Simulation summary

Crystal	System	Method	Remark	Electronic dielectric constant along a	ε∞ along b	Clamped-ion dielectric constant in the c direction
rocksalt MgO with 1 B_Mg and 1 N_O per 16 f.u.	zero-stress geometry with Cm symmetry, lowest-energy atomic arrangement found, axes chosen so that apc ≤ bpc ≤ cpc	GGA-PBEsol	the same calculation in PBEsol on the r2SCAN+rVV10 structure missed its lab check	3.28	3.25	3.25